Pmmn CuTe(001) on P-421m BaSe3(100) / r2SCAN+rVV10 with HSE06 band edges (remark: this method failed a lab check: a barrier's change between two metals on one substrate) / Schottky barrier Φn: 0.84 eV / Schottky barrier Φp: 1.02 eV
O in an interstitial site at the interface between NiGe(212) and the Ge(001) substrate, 1.55·10¹⁴ at./cm² / hybrid DFT (HSE06) (remark: another sort of site lies lower; a coarse k-mesh; an idealized interface; the same calculation in r2SCAN failed its lab check) / ΔφBn, doped minus clean interface: -0.02 eV
monolayer WS2 on a 1T-TaSe2 electrode / r2SCAN+rVV10 with HSE06 band edges (remark: this method failed a lab check: a barrier's change between two contacts, against spectra) / Schottky barrier Φn: 1.166 eV / Schottky barrier Φp: 0.90 eV
rhombohedral Bi2Te2Se (0001) grown on trigonal La2O3 (0001) / r2SCAN+rVV10 / work of interfacial separation: 0.30 J/m2 / shortest interatomic distance across the interface: 3.17 Å / interface dipole: 0.06 eV
monolayer h-BN on a Tl (0001) electrode / r2SCAN+rVV10 / ideal work of separation (unrelaxed): 0.293 J/m2 / interfacial spacing: 3.537 Å / contact work function: 3.583 eV / vacuum level change (sheet-covered minus bare surface): -0.413 eV
cubic TaC (100)/cubic Cs2TeBr6 (100) interface / r2SCAN+rVV10 with HSE06 band edges (remark: this method failed a lab check: a barrier's change between two metals on one substrate) / Schottky barrier Φn: 0.84 eV / Schottky barrier Φp: 1.59 eV
cubic MgTe2 (110) on top of monoclinic PrCuS2 (001) / r2SCAN+rVV10 with HSE06 band edges (remark: 4f levels left out) / valence band offset Ev(film) − Ev(substrate): 0.06 eV / conduction band offset Ec(film) − Ec(substrate): -0.26 eV
MoP on H-terminated diamond(110) / DFT (r2SCAN) / specific interface energy γi: 1.01 J/m2
interface between Si0.8Hf0.2O1.22N0.52 and GaN / dielectric-dependent PBE0 (remark: a learned potential made the glass) / calculated Eg,ins: 6.376 eV
Gd3Si5/Si (100) Schottky junction, with segregated Zr / r2SCAN with HSE06 band edges (remark: this method failed its lab check; 4f levels left out) / Schottky barrier Φn: 0.28 eV / Schottky barrier Φp: 0.84 eV
Pmn21 WTe2(001) on Im-3m Cr(111) / r2SCAN+rVV10 / work of interfacial separation: 1.46 J/m2 / shortest interatomic distance across the interface: 2.63 Å / work function of the film minus that of the substrate: 0.95 eV
B-terminated NbB2 (0001) (aluminium diboride structure)–Ca (111) interface / r2SCAN+rVV10 / work of separation (WoS): 3.15 J/m2 / effective work of adhesion min(W_sep, 2γ_metal): 1.12 J/m2 / equilibrium contact angle: 0 ° / interfacial separation: 1.99 Å
Pnma YF3(010) on Fm-3m PbS(100) / r2SCAN+rVV10 with HSE06 band edges / valence band offset Ev(film) − Ev(substrate): -6.67 eV
cubic KZnF3 (100) grown on tetragonal PbClF (001) / r2SCAN+rVV10 / work of interfacial separation: 0.62 J/m2 / shortest interatomic distance across the interface: 2.48 Å / interface dipole: 0.82 eV
crystalline Ru3Pd on amorphous ZrO2 with 4.5 O/nm² between them / DFT (r2SCAN) (remark: a learned potential made the glass; this method failed its lab check) / metal gate effective work function: 5.186 eV
antifluorite Ir2P (100) grown on fcc Th (100) / r2SCAN+rVV10 / work of interfacial separation: 4.94 J/m2 / shortest interatomic distance across the interface: 2.63 Å / work function of the film minus that of the substrate: 1.50 eV
Al2O3–crystalline TiWN2 interface, with 7 interfacial O atoms per nm² / DFT (r2SCAN) (remark: a learned potential made the glass; this method failed its lab check) / metal gate effective work function: 5.596 eV
TaN (10-10) (P-6m2) grown on trigonal CaZn2P2 (0001) / r2SCAN+rVV10 (remark: this method failed a lab check: work of separation) / work of interfacial separation: 0.70 J/m2
junction between MgSe and ZnxCd1−xTe (x = 0.9375), coherently strained to (001)-oriented Hg0.125Mg0.875Se / HSE06+SOC / conduction band offset Ec(second layer) − Ec(first layer): 0.319 eV / valence band offset Ev(first layer) − Ev(second layer): -1.887 eV / calculated band gap of the first layer: 3.496 eV / calculated band gap of the second layer: 1.928 eV
CoTi on amorphous ZrO2 / DFT (r2SCAN) (remark: a learned potential made the glass) / metal work function after separation from the dielectric: 3.616 eV / work of separation W_sep without relaxation: 3.803 J/m2
cubic V3Sn (111)/cubic Li2Te (111) interface / r2SCAN+rVV10 with HSE06 band edges (remark: this method failed a lab check: a barrier's change between two metals on one substrate) / Schottky barrier Φn: 0.89 eV / Schottky barrier Φp: 2.03 eV
RhO2 on c-BN(110) / DFT (r2SCAN) / specific interface energy γi: -1.08 J/m2
InAs/InAs0.0625P0.9375 on InAs(001) / HSE06+SOC / conduction band offset Ec(second layer) − Ec(first layer): 0.441 eV / valence band offset Ev(first layer) − Ev(second layer): 0.207 eV / calculated band gap of the first layer: 0.300 eV / calculated band gap of the second layer: 0.947 eV
hexagonal Pt2B (0001) grown on ferroelectric orthorhombic HfO2 (210) / r2SCAN+rVV10 (remark: this method failed a lab check: work of separation) / work of interfacial separation: 1.38 J/m2
Fm-3m ScS(100) on I-42d MgGeAs2(001) / r2SCAN+rVV10 / shortest interatomic distance across the interface: 2.63 Å / interface dipole: -2.30 eV
orthorhombic ZnSiN2 (010) grown on α-CdP2 (100) / r2SCAN+rVV10 / work of interfacial separation: 1.25 J/m2 / shortest interatomic distance across the interface: 2.26 Å / interface dipole: 1.10 eV
tetragonal Sn (100) grown on orthorhombic BaSiN2 (010) / r2SCAN+rVV10 / shortest interatomic distance across the interface: 3.61 Å / interface dipole: 2.18 eV
Zr substituting for Ti at the TiSi(101)/Si(001) interface, 1.69·10¹⁴ at./cm² / hybrid DFT (HSE06) (remark: an idealized interface; the same calculation in r2SCAN failed its lab check) / n-type SBH: 0.59 eV / p-type Schottky barrier height: 0.57 eV
ZrO2–W3Ru interface / r2SCAN with HSE06 band edges (remark: a learned potential made the glass; doubtful) / Schottky barrier Φp: 3.781 eV
Fm-3m CaTe(100) on P21/c Ba2TiO4(001) / r2SCAN+rVV10 / work of interfacial separation: 0.57 J/m2 / shortest interatomic distance across the interface: 2.25 Å / interface dipole: 2.18 eV
interface between Si0.6Mg0.4O1.6 and 4H-SiC / r2SCAN with hybrid band edges (remark: a learned potential made the glass; this method failed a lab check: barrier for electrons) / electron barrier height: 2.075 eV
cubic ScAl3 (111) grown on rhombohedral Bi (0001) / r2SCAN+rVV10 / work of interfacial separation: 0.81 J/m2 / shortest interatomic distance across the interface: 2.92 Å / work function of the film minus that of the substrate: 0.21 eV